methyl-terminated amorphous SiO$_2$ with residual OH (2.8 Si-CH$_3$ and 1.4 OH per nm²), a model of SiOCH, reaction SiMe3(NHSiMe3) → hmds* + H* (by N-H scission, opening one of the surface's Si-O bonds; SiMe3(NHSiMe3) = hexamethyldisilazane), 1.45 nm² slab cell, gas phase at 10 Pa by transition-state theory on HSE06-D3(BJ)//r2SCAN+rVV10 (remark: r2SCAN+rVV10 missed its lab check on sticking probabilities; a higher saddle may lie on the way; one patch of a glass that a learned potential made; the saddle may be that of another motion; the slab may have a lower form; with estimated vibrations) -> base-10 logarithm of the unimolecular rate constant from the adsorbed state in s⁻¹ at 250 °C -8.5
β-phase Si$_3$N$_4$(0001) covered by 6.0 OH and 6.0 NH per nm², reaction O-[C3H9Si]* + MoO2Cl2 → O-MoOCl2(O[C3H9Si])* at a full inhibitor layer of (dimethylamino)trimethylsilane (bound by SiMe3(NMe2) + H* → SiC3H9* + C2H7N; 2.0 per nm²), 1.50 nm² slab cell, gas phase at 10 Pa by transition-state theory on optB88-vdW//r2SCAN+rVV10 (remark: not checked against measurements; the slab has a lower form; with estimated vibrations) -> base-10 logarithm of the unimolecular rate constant from the adsorbed state in s⁻¹ at 400 °C -4.6
amorphous HfO$_2$ with 6.7 OH/nm², reaction [C2F3O2]* + HfCl4 → Cl* + [C2F3O2]HfCl3* at a full inhibitor layer of CF3COOH (bound by CF3COOH + OH* → C2O2F3* + H2O; 4.2 per nm²), less one molecule per cell,, 1.19 nm² slab cell, gas phase at 10 Pa by transition-state theory on ωB97M-V//r2SCAN+rVV10 (remark: not checked against measurements; an unconfirmed saddle; one patch of a glass that a learned potential made; with estimated vibrations) -> base-10 logarithm of the unimolecular rate constant from the adsorbed state in s⁻¹ at 250 °C 6.9
amorphous Al$_2$O$_3$ with 7.2 OH/nm², reaction [C6H6N]* + GaMe3 → Me* + [C6H6N]GaMe2 (GaMe3 = trimethylgallium) at a full inhibitor layer of aniline (bound by aniline + OH* → C6H6N* + H2O; 4.5 per nm²), 1.11 nm² slab cell, gas phase at 10 Pa by transition-state theory on rev-vdW-DF2//r2SCAN+rVV10 (remark: not checked against measurements; from a constrained structure, not a true saddle; one patch of a glass that a learned potential made; the slab has a lower form; with estimated vibrations) -> base-10 logarithm of the unimolecular rate constant from the adsorbed state in s⁻¹ at 250 °C -14.9